We ran DFT (PBE) on epsilon-TaN (P6̄2m) (remark: doubtful: it includes the strain energy of another functional's geometry) and found that its E_form is -1.2 eV per atom. In the lab, TaN (hexagonal) shows a formation enthalpy of -251 kJ/mol (298 K).

We ran DFT (PBEsol) on PtNiGe2 (Pmn21) and found that its E_form is -0.4 eV per atom.